## In2O3 (Ia-3) with I on 1.04% of the O sites (4.8×10²⁰ cm⁻³), periodic array of neutral dopants, at the undoped r2SCAN lattice, no spin-orbit coupling
TASK on r²SCAN geometries results
remark: not checked against measurements
dopant scattering potential for electrons (rms matrix element times cell volume, between states 0.54 Å⁻¹ apart and 0.99 eV from the band edge): 39 eV Å³

## the reaction SiCl2N(CH3)2* → N(CH3)2* + SiCl2* on Mo/Si-terminated tetragonal MoSi2(110)
optB88-vdW//rev-vdW-DF2 results
remark: the same calculation in rev-vdW-DF2 missed its lab check
activation barrier from the adsorbed reactant: 0.95 eV